First-principles data

aqueous [Ti(C2H8O7P2)(OH)2(H2O)2]²⁺ ion, octahedral, singlet, ligand bound by 2 phosphoryl O, protonated at alcohol O and phosphoryl O ×4; ligand, in any protonation state: 1-hydroxyethane-1,1-diphosphonate
functional: B3LYP-D4/C-PCM with no outer waters
bond length from Ti to the ligand's phosphoryl O: 2.086 Å
bond length from Ti to hydroxide: 1.785 Å
bond length from Ti to water: 2.089 Å